Calculated properties

1. gaseous SiH2(NMe3), name: dihydrido(trimethylamine)silicon: binary-encounter-Bethe (BEB) theory on G0W0 levels//ωB97X-D3(BJ) (remark: not checked against measurements) electron energy E<sub>max</sub> at peak ionization cross section 65 eV
2. interstitial hydrogen in amorphous indium gallium zinc oxide (In:Ga:Zn = 5:1:6), model 1 (162 atoms/cell): DD-PBE0 + transition-state theory with r²SCAN prefactors (remark: a learned potential made the glass; the activation energy is too high, to judge by measurements) log10 of the Arrhenius prefactor of the diffusivity in cm²/s for charge +1 between 100 and 400 °C -0.9
3. β-Ga<sub>2</sub>O<sub>3</sub>(010) hydroxylated to 5.8 terminal OH and 5.8 bridging OH per nm², etch step *Ga + *OH + HF(g) + HF(g) → *Ga-F + HF(g) + H2O(g) (HF turning OH into H2O, with a second HF as the proton's relay), lateral cell size: 1.37 nm²: r²SCAN+rVV10 vacuum-aligned HOMO level of the starting slab -6.92 eV, lowest unoccupied level of the slab relative to the vacuum level before reaction -3.52 eV, position of the slab's highest occupied electronic level after the step and loss of any gaseous product (vacuum level set to zero) -7.05 eV, E<sub>LUMO</sub> − E<sub>vac</sub> of the slab (after the step, any gaseous product desorbed) -3.76 eV
4. zinc-blende ZnSe (space group F-43m), K on Zn's site: r²SCAN with HSE06 band edges + a polaron self-interaction correction (remark: may be too deep; the host's gap may be too narrow; this method missed its lab check) transition level ε(0/-) measured from the VBM 0.82 eV, transition level ε(0/-) measured down from the CBM 1.60 eV
5. amorphous mixed oxide of indium, gallium and zinc in the atomic proportions 2:1:3, O atom (bonded to 1 In, 1 Ga and 2 Zn; to 1 In, 1 Ga and 3 Zn without the defect; 3.12 Å from the defect) at an O vacancy holding two H (charge +2; as one H on metal and a hydroxyl; the missing O was bonded to 2 In and 2 Zn; nearest metals In at 2.1 Å, In at 2.2 Å, Zn at 2.6 Å, Zn at 3.1 Å and Zn at 3.2 Å): LAK on r²SCAN geometries (remark: such values missed their lab check; a learned potential made the glass) NQCC C_Q for ¹⁷O 0.54 MHz
6. solid Mo(C4H7)(C5H5)(CO)2 (C4H7 has SMILES C=C([CH2-])C), hypothetical molecular crystal isostructural with its chromium counterpart, space group P21/c, 4 formula units per primitive cell: rev-vdW-DF2 lowest optical phonon frequency at Γ 36 1/cm
7. pristine Ru(0001), ordered monolayer of C6H6O (R-OH → RO* + ½ H2, R = phenyl), grafting density 4.54 molecules/nm², 2 per simulation cell: BEEF-vdW on rev-vdW-DF2 geometries (remark: not checked against measurements) monolayer formation energy per molecule from the uncoated substrate and the vapor (negative values favorable) -0.39 eV, work function Φ of the uncoated substrate 5.23 eV
8. Si<sub>32</sub>P<sub>4</sub>O<sub>74</sub> model of phosphosilicate glass with one phosphorus atom per eight silicon atoms, reaction P-O + H2S → P-SH + H-O of one molecule with one P-O bond, product of attack on P bonded to 4 O at one representative 1.55 Å bond, leaving O bonded to 1 P and 1 Si, 152° bond angle at that O: r²SCAN+rVV10 (remark: the glass is a bond-switching model) atoms-in-molecules (AIM) charge on the P undergoing attack 3.31 e, net Bader charge on the departing O -1.49 e, Bader charge of the sulfur from the molecule -0.60 e, net atomic charge of the transferred H from Bader analysis 0.68 e
9. SiO<sub>2</sub>(101) (α-cristobalite, 4.9 single silanols/nm²), band of the bend of OH bonded to Si (the higher in wavenumber of 2 such; one mode per cell) at the reacting site before the step Zn-O-H* + Hf(NMe2)4 → Zn-O-Hf(NMe2)3* + HNMe2 (earlier: ZnMe2 binds at O-H and loses Me as CH4, then H2O replaces the grafted group's Me with OH, releasing CH4), slab model with a cell area of 1.6 nm²: DFT (PBEsol) (remark: not checked against measurements) per-cell infrared absorption intensity for light polarized normal to the surface 12 km/mol
10. C migration along the Σ9 (221)[1-10] symmetrical tilt grain boundary in fcc Ag: RPBE (remark: the same calculation in r2SCAN missed its lab check) energy of the segregated solute minus that at its most stable site in bulk Ag -0.12 eV
11. β-Si<sub>3</sub>N<sub>4</sub>(0001) with surface densities of 6.0 nm⁻² for NH<sub>2</sub> and 6.0 nm⁻² for NH, band of the skeletal bend at CH bonded to two C and Hf (the lower in wavenumber of 2 such; 2 modes per cell) at the reacting site after the step N-H* + HfCp(NMe2)3 → N-Hf(C5H5)(NMe2)2* + HNMe2, slab model with a cell area of 1.5 nm²: r²SCAN+rVV10 (remark: not checked against measurements; the product may have lower forms) per-cell infrared absorption intensity for light polarized normal to the surface 2.7 km/mol
12. sapphire (alumina), complex of carbon incorporated on the aluminum sublattice and gallium incorporated on the aluminum sublattice, ground-state structure at each charge state q: HSE06 hybrid DFT (remark: the supercell may bias an open shell's anisotropy; not checked against measurements) sensitivity of the defect formation energy to biaxial tensile strain in the (001) plane, charge state +3, electron chemical potential at the VBM 108 meV/%, strain derivative of the defect formation energy for uniaxial stress along [100] (tensile strain positive), charge state +3, E<sub>F</sub> at the VBM, minimum over defect orientations 31 meV/%, max ∂E<sub>form</sub>/∂ε for [100] uniaxial stress, tension positive, maximum taken over orientations, charge state q = +3, ε<sub>F</sub> = VBM 50 meV/%
13. NaCl-type MgO with 5 Be substituted for Mg per 16 formula units, one quasirandom arrangement, vanishing stress tensor, sp. gr. P1, pseudocubic directions labeled so that a ≤ b ≤ c: DFT-LDA (remark: the same calculation in r2SCAN+rVV10 missed its lab check) polar soft-mode frequency ω<sub>SM</sub> along c 299 1/cm
14. amorphous HfO<sub>2</sub> with 6.7 OH groups/nm², F atom (bonded to C) of intact adsorbed CF2, θ = 0.84 nm⁻²: HSE06 ΔSCF on r²SCAN+rVV10 geometries (remark: not checked against measurements; one small patch, and a learned potential made the glass; partly dissociated, with a bond stretched by over 18%; at best metastable, as a reacted form is lower; a bond of the surface opens) F 1s BE shift (reference: F attached to C in CF<sub>2</sub> vapor) -4.77 eV
15. amorphous In-Ga oxide (In:Ga = 2:1), O atom (bonded to 2 In and 1 Ga; 1.52 Å from the defect) at an O vacancy holding two H (charge +2; as one H on metal and a hydroxyl; the missing O was bonded to 1 In and 2 Ga; nearest metals Ga at 1.8 Å, Ga at 2.0 Å, In at 2.6 Å, In at 3.3 Å and In at 3.3 Å): LAK on r²SCAN geometries (remark: such values missed their lab check; a learned potential made the glass; includes a lasting rearrangement of the glass; the sign means little, as η is near 1) NQCC C_Q for ¹⁷O -3.73 MHz
16. amorphous mixed oxide of indium, gallium and zinc in the atomic proportions 2:1:1, O atom (bonded to 4 In; 2.25 Å from the defect) at interstitial H (charge -1; as H on metal; nearest metals In at 1.8 Å, In at 2.1 Å, In at 2.8 Å, Ga at 3.1 Å and In at 3.2 Å): HSE06 on r²SCAN geometries (remark: such values missed their lab check; a learned potential made the glass; usually not the lowest form at this charge) NQCC C_Q for ¹⁷O 2.32 MHz
17. bromellite (beryllium oxide), complex of fluorine incorporated on the oxygen sublattice and the hydrogen interstitial, charge 0, atom: Be with 1 F at 1.56 Å and 3 O at 1.62 Å, 1.6 Å from the defect: r²SCAN ΔSCF (remark: such values missed their lab check, which had only other elements; functionals differ on Be's initial-state shifts) initial-state term of ΔE<sub>B</sub>(Be 1s) (defective minus perfect crystal) 0.26 eV, final-state term of the Be 1s CLS (referenced to the defect-free bulk) 0.16 eV
18. Ga-doped tetragonal (P42/nmc) ZrO<sub>2</sub> with Ga on 12.5% of cation sites and compensating vacancies on 3.12% of O sites, coherent with the (111) plane of the polar phase at 0% biaxial strain, in its own most stable orientation, one SQS supercell (Zr<sub>28</sub>Ga<sub>4</sub>O<sub>62</sub>): r²SCAN+rVV10 (remark: not checked against measurements; the tetragonal cell is distorted, and is tetragonal only on average) ⟨ε<sub>∞</sub>⟩ 4.92
19. trinickel aluminide (Ni<sub>3</sub>Al) (space group No. 221), Br<sub>i</sub> migration, path through substitutional Br formed by Ni kick-out, HBr/H<sub>2</sub> atmosphere with 1 bar of each gas, ideal dilute behaviour assumed, compound formation excluded: r²SCAN+rVV10 + harmonic transition-state theory on rescaled r²SCAN geometries and vibrations (remark: not checked against measurements; run without spin, though r2SCAN would give the crystal moments; the small cell strains the interstitial, raising its energy; the small cell strains the saddle, raising its energy) log10 permeability in atoms/(m·s) at 100 °C -78.3, log10 permeability in atoms/(m·s) at 400 °C -35.9, log10 permeability in atoms/(m·s) at 800 °C -16.2
20. a-Si<sub>2</sub>N<sub>2</sub>O with coverages of 1.7 nm⁻² for NH<sub>2</sub>, 3.4 nm⁻² for OH and 3.4 nm⁻² for NH, etch step (*N)(*O)2Si(NH2) + HF(g) → (*N)(*O)SiF(NH2) + *OH (HF breaking the Si-O back bond, with a neighbouring group of the surface as the proton's relay), site: Si, initial bonds: O 1.63 Å, O 1.64 Å, N 1.71 Å, N 1.72 Å, bond broken: 1.63 Å, cell area: 1.18 nm²: rev-vdW-DF2//r²SCAN+rVV10 (remark: not checked against measurements; its edge-sharing tetrahedra may be unusually reactive; one patch of a glass that a learned potential made; one site of one small amorphous model; the surface is metastable, as it has a lower form) ΔE<sub>rxn</sub> from isolated reactants to product -0.24 eV
21. a bilayer of H-WSTe (S-W-Te from the bottom) on H-WSTe (Te-W-S from the bottom) in AbA CbC stacking, sites lettered from the bottom, anions in capitals: optB86b-vdW (remark: not checked against measurements) vacuum-aligned VBM (upper-side vacuum) -3.737 eV, energy of the conduction band bottom with the top-side vacuum level set to zero -3.302 eV
22. coherent epitaxial film of Al<sub>0.25</sub>Ga<sub>0.75</sub>N on the (0001) surface of GaN, Ga atom (bonded to 3 N at 1.93 to 1.94 Å; 2.0 Å from the defect's centre; 4.2 Å into the GaN from the interface at the N face (000-1) of GaN) at an N vacancy (charge +1; 3.6 Å into the GaN from the interface at the N face (000-1) of GaN) in a stack: HSE06 ΔSCF (remark: atoms' shifts narrowly missed their lab check; one small model of the interface; the alloy is an ordered stand-in) Ga 2p XPS chemical shift relative to the average binding energy inside defect-free GaN 0.59 eV
23. first-order saddle point on the gas-phase ligand-exchange pathway from WOCl<sub>4</sub> + In(CH<sub>3</sub>)<sub>3</sub> to WO(CH<sub>3</sub>)Cl<sub>3</sub> + In(CH<sub>3</sub>)<sub>2</sub>Cl, S = 0 pathway, step 2 of 2: ωB97X-D3(BJ) In–Cl distance (bond formed in the reaction) 2.41 Å, Mayer bond order of the In–Cl bond formed in the reaction 0.71
24. rhodium (Rh) (space group No. 225), niobium atoms randomly occupying rhodium lattice sites, 2.9 defects per 100 lattice sites: DFT (PBEsol) typical spacing from one niobium atom to the closest other niobium atom 4.18 Å, typical shortest Nb–Rh distance for each Nb atom 2.65 Å, typical spacing from one rhodium atom to the closest other rhodium atom 2.66 Å